DFT results

| Compound | Symmetry | Method | Result |
|---|---|---|---|
| tetragonal MgIr<sub>2</sub>O<sub>6</sub> | P-42<sub>1</sub>m | MACE-MPA-0 (machine-learned potential) | G<sub>Hill</sub> 61.26 GPa; E<sub>VRH</sub> 165.0 GPa; ΔE vs. P42/mnm order 37.41 meV per atom; ν (Hill average) 0.346 |
| monoclinic Mg<sub>2</sub>SnCdS<sub>4</sub> | C2/m | PET-MAD-S 1.6 (machine-learned potential) | G<sub>Hill</sub> 40.51 GPa; E<sub>VRH</sub> 101.9 GPa; ν (Hill average) 0.257; polycrystalline longitudinal sound velocity 5.417 km/s; isotropic aggregate V<sub>S</sub> 3.098 km/s; Debye temperature from elastic wave velocities 377.1 K |